Simulation summary

At the DFT (r2SCAN) level, tungsten replacing vanadium (W_V) in Co1 V3 in #223 (1 out of 24) shows a DOS within ~0.4 eV of EF of 0.998 states/eV per atom.
At the DFT (r2SCAN) level, indium replacing titanium (InTi) in B11 TiAg (1 out of 16) shows a DOS within ~0.4 eV of EF of 0.522 states/eV per atom.
According to DFT-PBEsol, Au2 Mg4 Zn1 in #166 has a DOS within ~0.4 eV of EF of 0.315 states/eV per atom.
According to DFT (r2SCAN), a neutral Rh-on-Ge antisite (site 1 of 3) in La2Ir3RhGe4 in P-4m2 (30-atom cell) has a DOS within ~0.4 eV of EF of 0.532 states/eV per atom.
According to BLYP, Au3 Mn1 Ni6 Pd2 in #25 has a DOS within ~0.4 eV of EF of 1.356 states/eV per atom, a near-EF spin polarization of -42.16 % and a largest single-site spin moment (m_max) of 3.273 μ_B.
According to DFT-PBEsol, Ag1 Sr1 Te3 V1 in #11 has a DOS within ~0.4 eV of EF of 0.510 states/eV per atom, a near-EF spin polarization of 86.54 %, a modulus of rigidity (Hill average) of 20.40 GPa, an aggregate Young's modulus Y (VRH) of 52.87 GPa, a largest single-site spin moment (m_max) of 2.131 μ_B and a Poisson's ratio from the Hill-averaged bulk and shear moduli of 0.296.
At the DFT (r2SCAN) level, a neutral Ca-on-Rh antisite in Ca2Rh3P in R-3m (24-atom cell) shows a DOS within ~0.4 eV of EF of 0.439 states/eV per atom.
According to r2SCAN-L, phosphorus replacing carbon (PC) (site 2 of 2) in C2 Hf1 N2 Ti7 in #25 (1 out of 8) has a DOS within ~0.4 eV of EF of 0.569 states/eV per atom.